Calculated properties

HCOOH(ads) → CHOH(ads) + O(ads) on Mo(110) at a CH<sub>2</sub>CHCHCH<sub>2</sub> precoverage of 1.8 nm⁻² (slab cell with a surface area of 1.12 nm²) was studied in rev-vdW-DF2 (remark: the layer has a lower arrangement that the search missed; the barrier may be too high, as the path starts above the reactants' lowest state), where its length of the breaking O-C bond in the transition state equals 1.76 Å, its abs(ν<sub>imag</sub>) at the TS, rigid slab equals 246 cm-1, its Q<sub>ads</sub>^TS (Bader, net) equals -1.05 e and its ZPE correction to the forward barrier equals -0.03 eV.